DFT results

Within PW91, a sheet of Ti2MoS4Se2 (remark: doubtful) is found to have an ionization potential of 6.20 eV.
Within PBEsol, a 2D slab of WSe$_2$ (tungsten diselenide) (at the lattice parameters of WS$_2$) is found to have an ionization potential of 5.01 eV.
Within LDA, a 2D slab of SnGeTe$_2$ is found to have an ionization potential of 4.75 eV.
Within LDA, a 2D slab of Sb$_2$SeTe$_2$ (remark: doubtful) is found to have an ionization potential of 5.71 eV.
A 2D slab of WS$_2$ (tungsten disulfide) was studied in r2SCAN, where its ionization potential equals 5.89 eV.
Within PBEsol, a 2D slab of Ge$_2$SSe (+0.5% in-plane biaxial strain) is found to have an ionization potential of 4.47 eV.
A sheet of GaSnSbS4 was studied in r2SCAN (remark: doubtful), where its ionization potential equals 5.18 eV.
A 2D slab of BiSbS$_3$ (-1.6% in-plane biaxial strain) was studied in PBE (remark: doubtful), where its ionization potential equals 6.10 eV.
A 2D slab of GeSb$_2$SeTe$_3$ (-1.2% in-plane biaxial strain) was studied in HSE06 (remark: doubtful: the step to a band edge, which was taken from another method's bands, may not hold here), where its ionization potential equals 5.14 eV.
Within HSE06@PBE, a 2D slab of MgP$_2$SnS$_6$ (-1.6% in-plane biaxial strain) is found to have an ionization potential of 5.98 eV.
A sheet of SnPt2S2Te3Se (-2.4% uniaxial strain along a shortest lattice vector) was studied in vdW-DF-cx (remark: doubtful), where its ionization potential equals 5.33 eV.
Within PBEsol, a 2D slab of ScInSb$_2$S$_6$ (remark: doubtful) is found to have an ionization potential of 5.68 eV.
A sheet of PbO (-2.4% uniaxial strain in its plane, at right angles to a shortest lattice vector) was studied in r2SCAN, where its ionization potential equals 5.03 eV.
Within PW91, a 2D slab of Sb$_2$Se$_3$ (antimony triselenide) is found to have an ionization potential of 5.27 eV.
Within r2SCAN, a sheet of Bi3SbTe6 (+1.5% biaxial strain in its plane) is found to have an ionization potential of 5.46 eV.
Within PBEsol, a 2D slab of In$_5$GaSe$_6$ (+3% in-plane biaxial strain) is found to have an ionization potential of 5.80 eV.
A 2D slab of Ga$_2$Te$_2$ClI (+1.5% in-plane biaxial strain) was studied in PW91 (remark: doubtful), where its ionization potential equals 5.87 eV.
A sheet of W2S3Se (+3% uniaxial strain along a shortest lattice vector) was studied in PBE (remark: doubtful), where its ionization potential equals 5.34 eV.
A 2D slab of AgPb$_4$O$_4$Cl (+1% in-plane biaxial strain) was studied in r²SCAN+rVV10, where its ionization potential equals 5.92 eV.
A 2D slab of ScAsSe$_2$Te (at the lattice parameters of ScSbSe$_2$Te) was studied in PBE (remark: doubtful), where its ionization potential equals 5.18 eV.
A 2D slab of HfPtS$_2$Se$_2$ (+0.8% in-plane biaxial strain) was studied in LDA (remark: doubtful), where its ionization potential equals 6.02 eV.
Within PBE, a 2D slab of ZrS$_2$ (zirconium disulfide) (uniaxial ε = -0.75% along the shortest lattice translation) is found to have an ionization potential of 6.41 eV.
Within LDA, a sheet of Hf2TeSeS2 (+1.5% equibiaxial in-plane strain) (remark: doubtful) is found to have an ionization potential of 5.86 eV.
A sheet of MoSSe (+1.2% biaxial strain in its plane) was studied in HSE06@PBE, where its ionization potential equals 5.74 eV.
Within PBE, a sheet of GeBiInTe4 (+1% biaxial strain in its plane) (remark: doubtful) is found to have an ionization potential of 5.02 eV.
A 2D slab of Sb$_2$Se$_2$Te was studied in rev-vdW-DF2 (remark: doubtful), where its ionization potential equals 4.31 eV.
Within PBE+SOC, a sheet of GeSe is found to have an ionization potential of 4.51 eV.
A 2D slab of GeSb$_2$Te$_4$ (GST124) (at the lattice parameters of SnSb$_2$Te$_4$) was studied in HSE06 (remark: doubtful: the step to a band edge, which was taken from another method's bands, may not hold here), where its ionization potential equals 5.20 eV.
A sheet of WMoS4 (+4% biaxial strain in its plane) was studied in PBE, where its ionization potential equals 5.58 eV.
Within PBEsol, a 2D slab of TiSn$_2$S$_6$ (+2.25% in-plane biaxial strain) is found to have an ionization potential of 6.61 eV.
Within PBE+D3(BJ), a 2D slab of InSbSeTe$_2$ (at the lattice parameters of BiSbSeTe$_2$) (remark: doubtful) is found to have an ionization potential of 4.99 eV.
Within r2SCAN, a 2D slab of SnGeSb$_4$Te$_8$ (remark: doubtful) is found to have an ionization potential of 5.24 eV.